- L12 FePd3 (Pm-3m), Al substituting for Fe, 12.5% Al: r2SCAN density of states within about 0.4 eV of the Fermi level 0.688 states/eV per atom, spin polarisation near the Fermi level -36.53 %, net spin moment of the cell 30.98 μB, largest spin moment on one atom 3.576 μB
- ordered Sn0.5Si2.5N4 (Pm, no. 6), neutral vacant Si site (VSi) (site 2 of 5), 28-atom host supercell: GW (G0W0@r2SCAN) calculated widest gap near the Fermi level 3.299 eV, calculated gap between filled and empty levels 3.299 eV
- rock-salt gallium nitride (Fm-3m, no. 225), substitutional Sc on the Ga site (ScGa), 1/16 substitution: HSE06 calculated widest gap near the Fermi level 1.816 eV, calculated gap between filled and empty levels 1.816 eV; vs lab value: undoped GaN (wurtzite, P63mc): band gap = 3.39 eV (298 K)
- Zr2CrZn(1 1 0) surface (P4/mmm, no. 123), 4.6 Å thin film: PBEsol surface energy 1.80 J/m2
- YMo2W2Cu3O12 (C2/m): r2SCAN density 7.814 g/cm³, mean distance to the nearest neighbour 2.000 Å, lattice constant a 10.62 Å, lattice constant b 7.539 Å, lattice constant c 7.599 Å, β of the conventional cell 133.9 °
- CaY8(1 1 0) surface (I4/mmm, no. 139), 7.5 Å thin film: BEEF-vdW density of states within about 0.2 eV of the Fermi level 2.570 states/eV per atom
- ordered Mg0.25Cd0.75S0.75Se0.25 (P3m1, no. 156), neutral vacant Cd site (VCd) (site 3 of 3), 32-atom host supercell: BLYP (remark: doubtful) net spin moment of the cell 0.111 μB, largest spin moment on one atom 0.051 μB
- iridium oxide (Pa-3, no. 205), substitutional Si on the O site (SiO), 1/32 substitution: PBEsol density of states within about 0.4 eV of the Fermi level 0.587 states/eV per atom
- ordered Hg0.5Zn0.5S (Pna21, no. 33): r2SCAN+D4+SOC calculated smallest direct gap 1.058 eV
- cubic dititanium carbide: HSE06 density of states within about 0.4 eV of the Fermi level 0.331 states/eV per atom
- Ca6Zn5Ga(0 1 0) surface (Cmmm, no. 65), 7.6 Å thin film: r2SCAN+SOC (remark: doubtful) density of states within about 0.2 eV of the Fermi level 0.795 states/eV per atom
- ordered In0.75Al0.25P0.25Sb0.75 (R3m, no. 160): PET-OMAD-S (machine-learned potential) elastic constant C44 19.74 GPa, Poisson's ratio (Hill average) 0.291, Vickers hardness (empirical estimate) 3.433 GPa
- PtPdTe2Se2 (P21/c, no. 14), substitutional Cl on the Se site (ClSe), 1/8 substitution: PET-OMat-S (machine-learned potential) (remark: doubtful: it includes the strain energy of another functional's geometry) substitution energy -0.49 eV
- CdSn4Te5 (I4/m, no. 87): LDA (remark: doubtful) density of states within about 0.4 eV of the Fermi level 0.183 states/eV per atom
- Ta2NbO6(0 0 1) surface (P42/mnm, no. 136), 13.0 Å thin film: r2SCAN work function 3.39 eV
- Zr4AuAg (P4/mmm), (110) surface, 9.2 Å film: PBEsol surface energy 1.87 J/m2
- Mg14CuAl (P-6m2, no. 187): MS0 density of states within about 0.4 eV of the Fermi level 0.308 states/eV per atom
- LaPrAg2O5 (Cm, no. 8): HSE06 calculated band gap 0.00 eV
- Sc2RhGa3 (P63/mmc, no. 194): r2SCAN volume 16.6 Å³/atom
- Cr3Au5 (Cmmm), Mn substituting for Cr (next to 8 Au and 4 Cr), 1 in 12: r2SCAN (remark: not the ground state) substitution energy -0.74 eV
- CsClF2 (R-3m), I substituting for Cl, 1 in 8: DSH calculated widest gap near the Fermi level 7.873 eV, calculated gap between filled and empty levels 7.873 eV
- Mg2CdS2Se(0 1 0) surface (Cmc21, no. 36), 7.1 Å thin film: LDA (remark: doubtful: it includes the strain energy of another functional's geometry) surface energy 0.54 J/m2
- Sr3As2 (Immm), (100) surface, 9.1 Å film: PET-OMAD-S (machine-learned potential) surface energy 0.67 J/m2
- Y4AgAl3(1 1 0) surface (P4/mmm, no. 123), 12.6 Å thin film: r2SCAN+SOC density of states within about 0.2 eV of the Fermi level 0.642 states/eV per atom
- MgZn2N2(10-11) surface (P-3m1, no. 164), 7.7 Å thin film: HSE06 surface energy 1.06 J/m2
- NaScBi2O6 (R3, no. 146), substitutional Te on the Bi site (TeBi) (site 1 of 2), 1/8 substitution: optB88-vdW (remark: doubtful: it includes the strain energy of another functional's geometry) substitution energy -0.63 eV
- LaFeGe2 (P21/m, no. 11): PBEsol+DMFT largest lasting moment of a d shell in the paramagnet 0.408 μB, largest instantaneous moment of a d shell 1.814 μB, mass enhancement of the quasiparticles 1.396
- Hf2Ni4ZnAl(11-20) surface (P-3m1, no. 164), 10.1 Å thin film: HSE03 density of states within about 0.2 eV of the Fermi level 0.511 states/eV per atom
- half-Heusler HfRhAs (F-43m, no. 216): PBEsol+SOC calculated widest gap near the Fermi level 0.297 eV, calculated gap between filled and empty levels 0.297 eV
- Sr2TeBr2 (P-3m1, no. 164), neutral vacant Br site (VBr), 30 atoms per supercell, pure elements as reference: r2SCAN+D4 (remark: doubtful: it includes the strain energy of another functional's geometry) defect formation energy 4.31 eV
- Li2HfF6 (P-31m), neutral H interstitial, 27-atom cell, from the pure elements: HSE06 (remark: doubtful: the cell's symmetry or starting geometry may have kept it from a lower structure) defect formation energy 4.09 eV
- ordered AgBTe0.25S0.25Se1.5 (P1, no. 1): HSE06 onset of strong absorption (10 per μm) 3.131 eV, reflectance at 589 nm 25.58 %, refractive index at 589 nm 3.047, extinction coefficient at 589 nm 0.000, refractive index at 193 nm 2.169, extinction coefficient at 193 nm 1.998